## loss of one H atom from adsorbed CHCH2CHC to the Ru(0001) surface, leaving CCH2CHC* and H*
harmonic transition-state theory on rev-vdW-DF2 results
remark: this method missed its lab check on barriers
200 °C forward rate constant, log10(k/s⁻¹): 11.7
300 °C forward rate constant, log10(k/s⁻¹): 12.0
400 °C forward rate constant, log10(k/s⁻¹): 12.2
log10 of the backward rate constant in site⁻¹ s⁻¹ at 300 °C and unit coverages: 7.4

## reaction Ir(EtCp)(cod)* → Ir(cyclo[CCH2CH2CHCHCH2CH2CH])(EtCp)* + H* on Ir(111) precovered with 3.7 NH per nm², 1.61 nm² cell, cod: 1,5-cyclooctadiene
harmonic transition-state theory on rev-vdW-DF2 results
remark: this method missed its lab check on clean surfaces' barriers; the search may have missed a lower arrangement of the layer; may be too fast, as any rise to the separated fragments isn't counted
200 °C forward rate constant, log10(k/s⁻¹): 8.0
300 °C forward rate constant, log10(k/s⁻¹): 8.9
400 °C forward rate constant, log10(k/s⁻¹): 9.5